{"compound": "Ba4RhSe", "space_group": "#12", "method": "r2SCAN+rVV10", "product of resistivity and electron mean free path along the least favourable axis [×10⁻¹⁶ Ω m²]": 66.7, "spin polarisation of the current [%]": -21}
{"compound": "Cu5Au6Al", "space_group": "#10", "method": "r2SCAN meta-GGA", "product of resistivity and electron mean free path along the least favourable axis [×10⁻¹⁶ Ω m²]": 9.92}
{"compound": "Au4GeBi5", "space_group": "C2/m", "method": "r2SCAN+rVV10", "product of resistivity and electron mean free path along the least favourable axis [×10⁻¹⁶ Ω m²]": 19.7}
{"compound": "NbCoB4", "space_group": "#191", "method": "r2SCAN meta-GGA", "product of resistivity and electron mean free path along the least favourable axis [×10⁻¹⁶ Ω m²]": 24.8}